DFT results

| formula | symmetry | method | volume [Å³ per atom] |
|---|---|---|---|
| ScCuSn | P63mc | PET-MAD-S 1.6 (machine-learned potential) | 19.0 |
| La₂PtSi₃ | Imm2 | HISS | 21.5 |